First-principles data

| Crystal | Case | Functional | Remark | Result |
|---|---|---|---|---|
| non-crystalline In-Ga oxide of metal composition In:Ga = 1:5 | O atom (bonded to 1 In and 2 Ga at 1.79 to 2.15 Å), defect-free, quenched sample 1 | r²SCAN | such values missed their lab check; a learned potential made the glass | quadrupole coupling C_Q of ¹⁷O 5.44 MHz; field-gradient asymmetry η 0.33 |
| amorphous InGaZnO4 cooled from the melt at 3 K/ps | O atom (bonded to 3 In and 1 Ga; to 2 In and 1 Ga without the defect; 3.31 Å from the defect) at an O vacancy holding one H (charge +1; as H on metal; the missing O was bonded to 1 In and 2 Ga; nearest metals Ga at 1.5 Å, Ga at 2.0 Å, In at 2.5 Å, In at 3.2 Å and Ga at 3.6 Å) | r²SCAN | such values missed their lab check; a learned potential made the glass; includes a lasting rearrangement of the glass | quadrupole coupling C_Q of ¹⁷O -3.92 MHz; field-gradient asymmetry η 0.59 |
| amorphous In2O3 | O atom (bonded to 4 In; 3.94 Å from the defect) at an O vacancy (charge 0; the missing O was bonded to 4 In; nearest metals In at 1.6 Å, In at 1.8 Å, In at 2.4 Å, In at 2.5 Å and In at 3.7 Å) | LAK on r²SCAN geometries | such values missed their lab check; a learned potential made the glass; the sign means little, as η is near 1 | quadrupole coupling C_Q of ¹⁷O 1.42 MHz |
| In-Ga-Zn oxide (amorphous, 10:1:1 metal atomic ratio) | O atom (bonded to 3 In and 1 Zn at 2.11 to 2.16 Å), defect-free, quenched sample 1 | HSE06 on r²SCAN geometries | such values missed their lab check; a learned potential made the glass | quadrupole coupling C_Q of ¹⁷O 1.95 MHz |
| In-Ga-Zn oxide (amorphous, 5:1:6 metal atomic ratio) | O atom (bonded to 1 In and 3 Zn; 3.10 Å from the defect) at an O vacancy holding two H (charge +2; as one H on metal and a hydroxyl; the missing O was bonded to 2 In and 1 Ga; nearest metals Ga at 1.7 Å, In at 2.1 Å, Zn at 3.2 Å, In at 3.3 Å and Zn at 3.4 Å) | HSE06 on r²SCAN geometries | such values missed their lab check; a learned potential made the glass | quadrupole coupling C_Q of ¹⁷O 3.98 MHz |
| amorphous Ga2O3 | O atom (bonded to 3 Ga at 1.84 to 1.95 Å), defect-free, quenched sample 1 | r²SCAN with semicore states | such values missed their lab check; a learned potential made the glass | quadrupole coupling C_Q of ¹⁷O 5.61 MHz |
| In-Ga-Zn oxide (amorphous, 3:1:1 metal atomic ratio) | O atom (bonded to 3 In at 2.03 to 2.09 Å), defect-free, quenched sample 2 | LAK on r²SCAN geometries | such values missed their lab check; a learned potential made the glass | quadrupole coupling C_Q of ¹⁷O 4.48 MHz |
| In-Ga-Zn oxide (amorphous, 5:1:3 metal atomic ratio) | O atom (bonded to 2 In and 2 Ga; to 2 In and 1 Ga without the defect; 3.47 Å from the defect) at an O vacancy (charge +2; the missing O was bonded to 1 Ga and 2 Zn; nearest metals Zn at 2.4 Å, Ga at 2.5 Å, Zn at 2.7 Å, Zn at 3.0 Å and Zn at 3.4 Å) | r²SCAN | such values missed their lab check; a learned potential made the glass; includes a lasting rearrangement of the glass | quadrupole coupling C_Q of ¹⁷O 1.61 MHz; field-gradient asymmetry η 0.55 |
| non-crystalline In-Zn oxide of metal composition In:Zn = 1:3 | O atom (bonded to 1 In and 3 Zn; 3.28 Å from the defect) (the lower in coupling of 2 such) at an O vacancy holding one H (charge -1; as H on metal; the missing O was bonded to 4 Zn; nearest metals Zn at 1.3 Å, Zn at 1.7 Å, Zn at 1.7 Å, Zn at 2.8 Å and In at 3.3 Å) | r²SCAN | such values missed their lab check; a learned potential made the glass; it may ionize in a larger cell; metals trap two of the electrons, and in HSE06 such forms are almost never as stable as charge +1; includes a lasting rearrangement of the glass | quadrupole coupling C_Q of ¹⁷O -2.87 MHz; field-gradient asymmetry η 0.66 |
| In-Ga-Zn oxide (amorphous, 4:2:3 metal atomic ratio) | O atom (bonded to 3 In and 1 Zn at 2.07 to 2.20 Å), defect-free, quenched sample 1 | HSE06 on r²SCAN geometries | such values missed their lab check; a learned potential made the glass | quadrupole coupling C_Q of ¹⁷O -1.89 MHz |
| amorphous In-Ga-Zn oxide (In:Ga:Zn = 1:3:6) | O atom (bonded to 1 Ga and 3 Zn; 3.07 Å from the defect) at an O vacancy (charge 0; the missing O was bonded to 1 Ga and 2 Zn; nearest metals Ga at 1.5 Å, Zn at 1.6 Å, Zn at 2.6 Å, Ga at 2.9 Å and Zn at 3.7 Å) | HSE06 on r²SCAN geometries | such values missed their lab check; a learned potential made the glass; includes a lasting rearrangement of the glass | quadrupole coupling C_Q of ¹⁷O 3.17 MHz |
| In-Ga-Zn oxide (amorphous, 1:3:2 metal atomic ratio) | O atom (bonded to 2 Ga and 1 Zn; 3.92 Å from the defect) at interstitial H (charge +1; as a hydroxyl; nearest metals Ga at 2.4 Å, In at 2.7 Å, In at 2.7 Å, Ga at 3.0 Å and Zn at 3.3 Å) | LAK on r²SCAN geometries | such values missed their lab check; a learned potential made the glass | quadrupole coupling C_Q of ¹⁷O 5.33 MHz |